[r2SCAN+U] SrMoxRu1−xO3 (x = 0.5) in Pm-3m, random mixed crystal: mean abs. μ_spin in Ru spheres = 0.77 μ_B, mean abs. μ_spin in Mo spheres = 0.79 μ_B
[r2SCAN] HfxMn1−xB2 (x = 0.5) in P6/mmm, random mixed crystal: mean abs. μ_spin in Mn spheres = 3.29 μ_B
[r2SCAN+U] CaxY1−xVO3 (x = 0.5) in Pnma, random mixed crystal: mean abs. μ_spin in V spheres = 1.16 μ_B